Computed values

1. Y3Zn2Ga (P4/mmm), Vac_{Zn}⁰, 24 atoms/cell: DFT (LDA) DOS within ~0.4 eV of EF 0.875 states/eV per atom
2. La16SiSb11Bi4 (I-42m): SG4 DOS within ~0.4 eV of EF 0.381 states/eV per atom
3. Ti2TaGe6 (C222): optB88-vdW DOS within ~0.4 eV of EF 0.361 states/eV per atom
4. Cu2PSe4 (I-42m), S_{Se}, substituted fraction x = 1/20: BEEF-vdW DOS within ~0.4 eV of EF 0.659 states/eV per atom
5. VMoRu6 (Amm2): DFT-r2SCAN DOS within ~0.4 eV of EF 1.102 states/eV per atom, formation energy referenced to the P63/mmc phases of VRu3 and MoRu3 11.93 meV atom⁻¹
6. MnAu5Zn2 (Pbam), Vac_{Mn}⁰, 32 atoms/cell: DFT (LDA) DOS within ~0.4 eV of EF 0.381 states/eV per atom, spin polarisation in the vicinity of the Fermi level -17.57 %, cell spin magnetic moment 11.76 μ_B, largest local magnetic moment (spin contribution) 3.894 μ_B
7. NbTi3O8 (Immm): GFN1-xTB (tight binding) DOS within ~0.4 eV of EF 0.592 states/eV per atom
8. Nb3Ru5B2 (P4/mbm), Vac_{B}⁰, 40 atoms/cell: HISS DOS within ~0.4 eV of EF 0.200 states/eV per atom
9. Co2Al2Ge (P-3m1), Ge_{Al}⁰, 30 atoms/cell: DFT-HSE06 DOS within ~0.4 eV of EF 0.394 states/eV per atom
10. In9Sn2Bi (P4/mmm), Sn_{In}⁰ (site 2 of 4), 24 atoms/cell: DFT-HSE06 DOS within ~0.4 eV of EF 0.440 states/eV per atom
11. YPdAl5 (P4/mmm): mBEEF DOS within ~0.4 eV of EF 0.294 states/eV per atom
12. BaSrBi (P4/nmm): DFT-r2SCAN DOS within ~0.4 eV of EF 1.006 states/eV per atom
13. Nb3Ru4In (R-3m), vanadium replacing Nb (8-fold site), substituted fraction x = 1/12: MS1 DOS within ~0.4 eV of EF 0.896 states/eV per atom, spin polarisation in the vicinity of the Fermi level 4.78 %, cell spin magnetic moment 2.375 μ_B, largest local magnetic moment (spin contribution) 1.721 μ_B
14. YCuAs2 (C2/m), Si_{As} (4-fold site), substituted fraction x = 1/16: DFT-r2SCAN (remark: doubtful: the cells may differ in a second way, such as a distortion that only some of them made, so their differences needn't come from the stated change) DOS within ~0.4 eV of EF 0.217 states/eV per atom
15. Sr14CaMg (P4/mmm), Vac_{Sr}⁰ (site 4 of 5), 32 atoms/cell: mBEEF DOS within ~0.4 eV of EF 1.173 states/eV per atom
16. Hf4AuGeN2 (P-6m2), Ga_{Au}, substituted fraction x = 1/4: DFT (LDA) (remark: doubtful) DOS within ~0.4 eV of EF 0.393 states/eV per atom
17. Ti2Pd2InGa (P-6m2), Mn_{Ti}, substituted fraction x = 1/12: DFT-PBEsol DOS within ~0.4 eV of EF 0.695 states/eV per atom, spin polarisation in the vicinity of the Fermi level -0.81 %, cell spin magnetic moment 3.42 μ_B, largest local magnetic moment (spin contribution) 3.438 μ_B
18. Au4Ag3Al (P4/mmm), neutral Ag-on-Au antisite (13-fold site), 32-atom cell: MS1 DOS within ~0.4 eV of EF 0.268 states/eV per atom
19. Ta3MoAsP3 (Amm2), vanadium replacing Mo, 16.7% V doping: HISS DOS within ~0.4 eV of EF 0.248 states/eV per atom
20. Mg3RhPd2Ga3 (P-62m), Ca_{Mg}, substituted fraction x = 1/9: HISS DOS within ~0.4 eV of EF 0.271 states/eV per atom
21. Pt4SSe5Te2 (Pm), Vac_{Pt}⁰ (next to 1 S, 3 Se and 2 Te), 24 atoms/cell: DFT (LDA) DOS within ~0.4 eV of EF 0.352 states/eV per atom
22. YPd9In2 (P4/mmm): DFT-HSE06 DOS within ~0.4 eV of EF 0.446 states/eV per atom
23. Pt5Cu3 (R-3m): BEEF-vdW DOS within ~0.4 eV of EF 0.787 states/eV per atom, Hill shear modulus 70.61 GPa, modulus of elasticity (Hill average) 187.9 GPa, single-crystal elastic constant C11 307.2 GPa, single-crystal elastic constant C12 129.3 GPa, single-crystal elastic constant C13 124.7 GPa
24. Ti5Se4 (I4/m): DFT (LDA) DOS within ~0.4 eV of EF 0.721 states/eV per atom